{"formula": "CuMgAs", "sg": "P4/nmm", "case": "lattice fixed to that of NaMgAs", "xc": "DFT-PBEsol", "⟨dNN⟩ [Å]": 2.424, "⟨dNN⟩ (Cu site, 13-fold coordination) [Å]": 3.439}
{"formula": "AgCuAl", "sg": "P3m1", "case": "on the lattice of PtCuAl", "xc": "DFT-PBEsol", "⟨dNN⟩ [Å]": 2.522, "⟨dNN⟩ (Ag site, 12-fold coordination) [Å]": 2.735}
{"formula": "Ga2AlP3", "sg": "P3m1", "case": "on the lattice of Ga2AlAs3", "xc": "DFT-PBEsol", "⟨dNN⟩ [Å]": 2.452, "⟨dNN⟩ (P site, 4-fold coordination) [Å]": 2.454}
{"formula": "HfZrMo2N4", "sg": "P4/mmm", "case": "lattice fixed to that of HfZrTi2N4", "xc": "DFT-PBEsol", "⟨dNN⟩ [Å]": 2.177, "⟨dNN⟩ (Mo site, 6-fold coordination) [Å]": 2.196}
{"formula": "InAlN2", "sg": "R3m", "case": "+1% biaxial strain parallel to (0001), zero out-of-plane strain", "xc": "DFT-PBEsol", "⟨dNN⟩ [Å]": 1.961, "shortest Al–neighbor distance in the first coordination shell [Å]": 1.870, "longest Al–X distance (X = first-shell neighbor) [Å]": 2.000}
{"formula": "L12 LaPd3", "case": "-3.6% biaxial strain parallel to (001), zero out-of-plane strain", "xc": "DFT-PBEsol", "⟨dNN⟩ [Å]": 2.829, "shortest Pd–neighbor distance in the first coordination shell [Å]": 2.829, "longest Pd–X distance (X = first-shell neighbor) [Å]": 2.883}
{"formula": "LaVO4", "sg": "I41/amd", "case": "on the lattice of LuVO4", "xc": "DFT-PBEsol", "⟨dNN⟩ [Å]": 1.770, "⟨dNN⟩ (La site, 8-fold coordination) [Å]": 2.342}
{"formula": "hexagonal LaCl3", "sg": "P63/m", "case": "-4.5% biaxial strain parallel to (0001), zero out-of-plane strain", "xc": "DFT-PBEsol", "⟨dNN⟩ [Å]": 2.840, "shortest Cl–neighbor distance in the first coordination shell [Å]": 2.840, "longest Cl–X distance (X = first-shell neighbor) [Å]": 2.890}
{"formula": "HfSiC2", "sg": "R3m", "case": "lattice fixed to that of TiSiC2", "xc": "DFT-r2SCAN", "⟨dNN⟩ [Å]": 1.895, "⟨dNN⟩ (Hf site, 4-fold coordination) [Å]": 2.058}
{"formula": "TiSiO4", "sg": "F-43m", "xc": "DFT-r2SCAN", "⟨dNN⟩ [Å]": 1.649, "⟨dNN⟩ (Ti site, 4-fold coordination) [Å]": 1.801}
{"formula": "TiRu3", "sg": "I4/mmm", "case": "lattice fixed to that of TiAl3", "xc": "DFT-PBEsol", "⟨dNN⟩ [Å]": 2.699, "⟨dNN⟩ (Ru site, 12-fold coordination) [Å]": 2.810}
{"formula": "SrAlGeH", "sg": "P3m1", "case": "+2% biaxial strain parallel to (0001), zero out-of-plane strain", "xc": "DFT-PBEsol", "⟨dNN⟩ [Å]": 2.146, "shortest Sr–neighbor distance in the first coordination shell [Å]": 2.533, "longest Sr–X distance (X = first-shell neighbor) [Å]": 2.533}
{"formula": "HfNbB2", "sg": "R-3m", "case": "lattice fixed to that of HfNbC2", "xc": "DFT-PBEsol", "⟨dNN⟩ [Å]": 2.245, "⟨dNN⟩ (B site, 6-fold coordination) [Å]": 2.262}
{"formula": "L12 Ag3In", "case": "-1.5% biaxial strain parallel to (001), zero out-of-plane strain", "xc": "DFT-PBEsol", "⟨dNN⟩ [Å]": 2.883, "shortest In–neighbor distance in the first coordination shell [Å]": 2.883, "longest In–X distance (X = first-shell neighbor) [Å]": 2.906}
{"formula": "PtAl", "sg": "Pnma", "case": "lattice fixed to that of PtSi", "xc": "DFT-PBEsol", "⟨dNN⟩ [Å]": 2.470, "⟨dNN⟩ (Al site, 8-fold coordination) [Å]": 2.603}
{"formula": "ZnO", "sg": "F-43m", "case": "+1.5% biaxial strain parallel to (001), zero out-of-plane strain", "xc": "DFT-PBEsol", "⟨dNN⟩ [Å]": 1.994, "shortest O–neighbor distance in the first coordination shell [Å]": 1.994, "longest O–X distance (X = first-shell neighbor) [Å]": 1.994}
{"formula": "HgCd2S3", "sg": "P3m1", "case": "lattice fixed to that of HgZn2S3", "xc": "DFT-PBEsol", "⟨dNN⟩ [Å]": 2.389, "⟨dNN⟩ (Cd site, 4-fold coordination) [Å]": 2.389}
{"formula": "c-BP", "case": "under uniaxial strain of +2% in the [111] direction, other dimensions fixed", "xc": "DFT-PBEsol", "⟨dNN⟩ [Å]": 1.965, "shortest P–neighbor distance in the first coordination shell [Å]": 1.965, "longest P–X distance (X = first-shell neighbor) [Å]": 1.988}
{"formula": "InCuO2", "sg": "R-3m", "case": "lattice fixed to that of LaCuO2", "xc": "DFT-PBEsol", "⟨dNN⟩ [Å]": 1.982, "⟨dNN⟩ (In site, 6-fold coordination) [Å]": 2.405}
{"formula": "CaZn2P2", "sg": "P-3m1", "case": "under uniaxial strain of -3% in the [0001] direction, other dimensions fixed", "xc": "DFT-PBEsol", "⟨dNN⟩ [Å]": 2.494, "shortest P–neighbor distance in the first coordination shell [Å]": 2.403, "longest P–X distance (X = first-shell neighbor) [Å]": 2.463}
{"formula": "cubic Rb2Se", "case": "-2.25% biaxial strain parallel to (001), zero out-of-plane strain", "xc": "DFT-r2SCAN", "⟨dNN⟩ [Å]": 3.435, "shortest Rb–neighbor distance in the first coordination shell [Å]": 3.435, "longest Rb–X distance (X = first-shell neighbor) [Å]": 3.435}
{"formula": "c-BAs", "case": "+3% biaxial strain parallel to (001), zero out-of-plane strain", "xc": "DFT-PBEsol", "⟨dNN⟩ [Å]": 2.112, "shortest B–neighbor distance in the first coordination shell [Å]": 2.112, "longest B–X distance (X = first-shell neighbor) [Å]": 2.112}
{"formula": "Al3N2As", "sg": "P3m1", "case": "lattice fixed to that of Al3N2P", "xc": "DFT-PBEsol", "⟨dNN⟩ [Å]": 1.959, "⟨dNN⟩ (As site, 4-fold coordination) [Å]": 2.337}
{"formula": "rock-salt CaSe", "sg": "Fm-3m", "case": "+2.4% biaxial strain in the (001) plane, other dimensions held", "xc": "DFT-PBEsol", "⟨dNN⟩ [Å]": 2.931, "shortest Ca–neighbor distance in the first coordination shell [Å]": 2.931, "longest Ca–X distance (X = first-shell neighbor) [Å]": 3.002}